Q: What does rev-vdW-DF2 give for a 5-atom Pd cluster on bare Si(100), with buckled dimers (p(2×2)) (lowest form found, unreacted with the surface) (remark: the same calculation in r2SCAN+rVV10 missed its lab check; rests on an intact structure that is metastable against reacting with the surface; the flat form isn't level)?
A: The energy per atom relative to the bulk metal is -0.10 eV, the binding energy per atom relative to free atoms (positive = bound) is 4.13 eV and the energy to split into supported clusters of 3 and 2 atoms is 0.71 eV.